First-principles data

[r²SCAN] Ni5SiB (P4/nbm, #125): shear modulus = 86 GPa, Young's modulus = 230 GPa